First-principles data

| compound | case | functional | remark | result |
|---|---|---|---|---|
| bare (101)-oriented anatase TiO2 substrate | ordered monolayer of the alcohol C8H18O (R-OH → RO* + H*, R = octyl, H* on a surface anion), 2.58 molecules per nm², 1 per cell | r²SCAN+rVV10 on rev-vdW-DF2 geometries | not checked against measurements; protons moved, so the layer isn't quite the equation's product | reaction energy per molecule relative to the uncoated surface and gas-phase molecules (negative = favorable) -1.65 eV |
| (110) face of bare molybdenum | ordered monolayer of the carboxylic acid C3H6O2 (R-COOH → RCOO* + ½ H2, R = ethyl), 4.77 molecules per nm², 1 per cell | BEEF-vdW on rev-vdW-DF2 geometries | not checked against measurements; a carboxylate has bent over, and binds through its carbon too | reaction energy per molecule relative to the uncoated surface and gas-phase molecules (negative = favorable) -1.77 eV |
| (100) face of bare copper | ordered monolayer of the amine C4H11N (R-NH2 → RNH2*, R = butyl), 3.94 molecules per nm², 1 per cell | BEEF-vdW on rev-vdW-DF2 geometries | not checked against measurements | reaction energy per molecule relative to the uncoated surface and gas-phase molecules (negative = favorable) -0.55 eV; work function of the bare surface 4.73 eV |
| pristine m-ZrO2(-111) | ordered monolayer of the thiol C10H5F17S (R-SH → RS* + H*, R = 1H,1H,2H,2H-perfluorodecyl, H* on a surface anion), 3.38 molecules per nm², 3 per cell | r²SCAN+rVV10 on rev-vdW-DF2 geometries | not checked against measurements; protons moved, so the layer isn't quite the equation's product | reaction energy per molecule relative to the uncoated surface and gas-phase molecules (negative = favorable) -2.13 eV |
| bare Ta(110) | ordered monolayer of the phosphonic acid C12H27O3P (R-PO(OH)2 → RPO3H* + ½ H2, R = dodecyl), 4.35 molecules per nm², 1 per cell | BEEF-vdW on rev-vdW-DF2 geometries | not checked against measurements | reaction energy per molecule relative to the uncoated surface and gas-phase molecules (negative = favorable) -3.50 eV; work function of the bare surface 5.01 eV |
| bare Ru(0001) | ordered monolayer of the thiol C4H10S (R-SH → RS* + ½ H2, R = butyl), 5.29 molecules per nm², 1 per cell | rev-vdW-DF2 | not checked against measurements | reaction energy per molecule relative to the uncoated surface and gas-phase molecules (negative = favorable) -2.41 eV; areal reaction energy ΔE/A (uncoated surface and gas as reference, ΔE < 0 favorable) -12.7 eV/nm²; work function of the bare surface 5.33 eV |
| clean Cu2O(111) surface | ordered monolayer of the carboxylic acid C11H5F17O2 (R-COOH → RCOO* + H*, R = 1H,1H,2H,2H-perfluorodecyl, H* on a surface anion), 2.15 molecules per nm², 2 per cell | optB88-vdW on rev-vdW-DF2 geometries | not checked against measurements; a non-stoichiometric surface may be more stable; protons moved, so the layer isn't quite the equation's product; includes a rearrangement of the surface | reaction energy per molecule relative to the uncoated surface and gas-phase molecules (negative = favorable) -2.62 eV |
| pristine m-HfO2(-111) | ordered monolayer of the phosphonic acid C4H11O3P (R-PO(OH)2 → RPO3H* + H*, R = butyl, H* on a surface anion), 2.29 molecules per nm², 1 per cell | r²SCAN+rVV10 on rev-vdW-DF2 geometries | not checked against measurements; protons moved, so the layer isn't quite the equation's product | reaction energy per molecule relative to the uncoated surface and gas-phase molecules (negative = favorable) -4.29 eV |
| pristine m-WO3(001) | ordered monolayer of the carboxylic acid C13H26O2 (R-COOH → RCOO* + H*, R = dodecyl, H* on a surface anion), 1.84 molecules per nm², 1 per cell | r²SCAN+rVV10 on rev-vdW-DF2 geometries | not checked against measurements; protons moved, so the layer isn't quite the equation's product | reaction energy per molecule relative to the uncoated surface and gas-phase molecules (negative = favorable) -2.22 eV |
| (110) face of bare tungsten | ordered monolayer of the thiol C12H10S (R-SH → RS* + ½ H2, R = biphenyl-4-yl), 4.72 molecules per nm², 2 per cell | r²SCAN+rVV10 on rev-vdW-DF2 geometries | not checked against measurements | reaction energy per molecule relative to the uncoated surface and gas-phase molecules (negative = favorable) -3.32 eV; work function of the bare surface 5.01 eV |
| pristine α-Al2O3(0001) | ordered monolayer of the sulfonic acid C12H26O3S (R-SO3H → RSO3* + H*, R = dodecyl, H* on a surface anion), 3.41 molecules per nm², 2 per cell | rev-vdW-DF2 | not checked against measurements | reaction energy per molecule relative to the uncoated surface and gas-phase molecules (negative = favorable) -3.82 eV; areal reaction energy ΔE/A (uncoated surface and gas as reference, ΔE < 0 favorable) -13.0 eV/nm² |
| (111) face of bare gold | ordered monolayer of the phosphonic acid C12H27O3P (R-PO(OH)2 → RPO3* + H2, R = dodecyl), 3.43 molecules per nm², 1 per cell | r²SCAN+rVV10 on rev-vdW-DF2 geometries | not checked against measurements; without the herringbone reconstruction | reaction energy per molecule relative to the uncoated surface and gas-phase molecules (negative = favorable) 0.28 eV; work function of the bare surface 5.28 eV |